Calculations on Ti3V13 in Amm2, orthorhombic with DFT-r2SCAN yield a ΔEf of 0.02 eV per atom. With DFT-r2SCAN, we obtain for Ca3La2Ru2 in C2/m, monoclinic a ΔEf of -0.12 eV per atom. Calculations on Cs2ReBr5Cl in I4mm, tetragonal with r²SCAN+rVV10 yield a ΔEf of -1.35 eV per atom. With DFT-r2SCAN, we obtain for VWCo6 in P-6m2 a ΔEf of 0.03 eV per atom. Calculations on Ti5Al in Cmmm, orthorhombic with DFT-r2SCAN yield a ΔEf of -0.16 eV per atom. Calculations on TaMoIrPt in Pmmm, orthorhombic with DFT-r2SCAN yield a ΔEf of -0.56 eV per atom. With DFT-r2SCAN, we obtain for GdPdH4 in Cmcm, orthorhombic a ΔEf of -0.50 eV per atom. With DFT-r2SCAN, we obtain for CuAgAl in C2/m a ΔEf of -0.08 eV per atom. With r²SCAN+rVV10, we obtain for Cs8Ir3O8 in C2/m, monoclinic a ΔEf of -1.23 eV per atom. Calculations on La10US16 in P-4, tetragonal with DFT-r2SCAN yield a ΔEf of -2.44 eV per atom. Calculations on Li3Tl3MnCl8 in R-3m with r²SCAN+U+rVV10 yield a ΔEf of -1.58 eV per atom. With DFT-r2SCAN, we obtain for Sc2MoGa5 in I4mm, tetragonal a ΔEf of -0.43 eV per atom.